Crystal  Space group  Theory  CBM effective mass [m0]
GaNbO4  C2/m  r2SCAN  1.77